At the r2SCAN with HSE06 band edges level, a B monovacancy (VB) in tetragonal Ag2AlBS4 (space group I-4) (growth conditions giving the lowest defect formation energy) (remark: further charges may be stable) shows a formation energy with Fermi level at valence band top (charge +2) of 1.98 eV, a formation energy with Fermi level at valence band top (charge +1) of 1.71 eV, a formation energy with Fermi level at valence band top (charge 0) of 3.25 eV, a formation energy with Fermi level at valence band top (charge -2) of 4.89 eV and a formation energy with Fermi level at valence band top (charge -3) of 6.67 eV.

According to r2SCAN with HSE06 band edges, Te vacancy in SrSnTeO6 (space group P312) (in the growth that favours it most) has a formation energy with Fermi level at valence band top (charge +4) of 5.03 eV, a formation energy with Fermi level at valence band top (charge +3) of 4.95 eV, a formation energy with Fermi level at valence band top (charge +2) of 5.75 eV, a formation energy with Fermi level at valence band top (charge +1) of 7.75 eV, a formation energy with Fermi level at valence band top (charge -1) of 12.50 eV and a formation energy with Fermi level at valence band top (charge -2) of 16.01 eV.